wurtzite GaN (P63mc), +3% biaxial strain in the (11-20) plane by DFT-PBEsol -> min. optical phonon freq. at Γ (imag. as negative) 150.8 cm⁻¹
YScN2 (P4/mmm, no. 123) by WC -> min. optical phonon freq. at Γ (imag. as negative) -172.5 cm⁻¹
TiNiTe4 (P2/m, no. 10) by MACE-MPA-0 (machine-learned potential) -> min. optical phonon freq. at Γ (imag. as negative) -90.65 cm⁻¹
vacancy-ordered double perovskite Cs2TeCl6, at p = 2 GPa by DFT-PBEsol -> min. optical phonon freq. at Γ (imag. as negative) 55.37 cm⁻¹, direction-averaged optical dielectric constant 3.863
beta-Ga2O3 (C2/m, no. 12) by DFT-PBE -> min. optical phonon freq. at Γ (imag. as negative) 104.0 cm⁻¹
WS2 (P63/mmc, no. 194), uniaxially strained by +1% along [11-20] by DFT (LDA) -> min. optical phonon freq. at Γ (imag. as negative) 27.87 cm⁻¹
CuGeSTe (R3m, no. 160) by PET-OMat-S (machine-learned potential) -> min. optical phonon freq. at Γ (imag. as negative) 55.54 cm⁻¹
IrO2, two-dimensional (2D) nanosheet by MACE-MPA-0 (machine-learned potential) -> min. optical phonon freq. at Γ (imag. as negative) 385.7 cm⁻¹